{"compound": "Sr2MgMoO6", "space_group": "I4/m", "method": "GGA-PBEsol", "average high-frequency dielectric constant": 4.865, "long-wavelength index of refraction (isotropic average)": 2.206, "birefringence Δn (ne − no)": 0.011}
{"compound": "zinc-blende BeS", "method": "GGA-PBE", "average high-frequency dielectric constant": 5.262, "long-wavelength index of refraction (isotropic average)": 2.294, "birefringence Δn (ne − no)": 0.000}
{"compound": "Zn2TeS", "space_group": "P-4m2, #115", "method": "GGA-PBE", "remark": "doubtful", "average high-frequency dielectric constant": 7.764}
{"compound": "GeSi2N4", "space_group": "Imma, #74", "method": "GGA-PBEsol", "average high-frequency dielectric constant": 5.838}